Calculations on a (0 1 1)-oriented surface of LuSc22MoSe24S24 (space group P1, #1) with r²SCAN yield a surface energy of 0.23 J/m2.
Calculations on the (112) surface of Fe4AlSi3 (space group P4/mmm) (no spin) with r²SCAN yield a surface energy of 2.41 J/m2.
Calculations on a (01-11)-oriented surface of δ-Pd2Al3 with r²SCAN yield a surface energy of 1.37 J/m2.
With r²SCAN, we obtain for a (1 0 0)-oriented surface of CuScNb7TcO21 (space group P1, #1) (remark: may be polar) a surface energy of 1.13 J/m2.
With r²SCAN, we obtain for a (11-20)-oriented surface of Ti2Re (space group P-3m1, #164) a surface energy of 2.52 J/m2.
Calculations on a (0 0 1)-oriented surface of Zr2NbCN2 (space group I4/mmm, #139) with r²SCAN yield a surface energy of 1.16 J/m2.
Calculations on a (1 2 1)-oriented surface of CaLaCu4 (space group Imm2, #44) with r²SCAN yield a surface energy of 0.91 J/m2.
Calculations on a (2 1 0)-oriented surface of half-Heusler MnIrSb (space group F-43m, #216) with r²SCAN yield a surface energy of 1.53 J/m2.
With r2SCAN+rVV10, we obtain for the (11-1) surface of BaTeSe (space group Cc) a surface energy of 0.49 J/m2.
With r²SCAN, we obtain for a (1 1 0)-oriented surface of Na3CrO4 (space group Pmn21, #31) a surface energy of 0.40 J/m2.
Calculations on a (11-20)-oriented surface of RbNbTe2 (space group P63/mmc, #194) with r2SCAN+rVV10 yield a surface energy of 0.43 J/m2.
Calculations on a (0 0 1)-oriented surface of CuCrO4 (space group Imma, #74) with r2SCAN+U yield a surface energy of 0.18 J/m2.
Calculations on a (1 0 0)-oriented surface of VAsO4 (space group Cmcm, #63) with r²SCAN yield a surface energy of 0.24 J/m2.
Calculations on the (110) surface of KTlIn2Se4 (space group P4/mcc) with r2SCAN+rVV10 yield a surface energy of 0.31 J/m2.
Calculations on the (011) surface of Ni7RhAs7Se8S (space group P1) (no spin) with r²SCAN yield a surface energy of 0.48 J/m2.
Calculations on a (0 1 1)-oriented surface of TlBa2InO5 (space group Ima2, #46) with r²SCAN yield a surface energy of 0.94 J/m2.
Calculations on a (1 1 0)-oriented surface of Mn3SnSb (space group C2/m, #12) with r²SCAN yield a surface energy of 0.76 J/m2.
Calculations on a (1 1 0)-oriented surface of Mn5Co24 (space group I-43m, #217) with r²SCAN yield a surface energy of 2.30 J/m2.
Calculations on a (0 2 1)-oriented surface of (CO2)(TeF6)2 (space group C2/m, #12) with r2SCAN+rVV10 yield a surface energy of 0.10 J/m2.
Calculations on the (021) surface of Zr3Al6Ge (space group Cmmm) with r²SCAN yield a surface energy of 1.52 J/m2.
Calculations on a (2-1-13)-oriented surface of keithconnite (Pd20Te7) with r²SCAN yield a surface energy of 0.92 J/m2.
With r²SCAN, we obtain for a (1 -1 1)-oriented surface of Zr3O3N2 (space group P-1, #2) a surface energy of 1.12 J/m2.
Calculations on a (01-13)-oriented surface of HfCu2As2 (space group P-3m1, #164) with r²SCAN yield a surface energy of 0.64 J/m2.
With r²SCAN, we obtain for a (0 0 1)-oriented surface of Ti2Co3Ni3 (space group Pmmm, #47) a surface energy of 2.71 J/m2.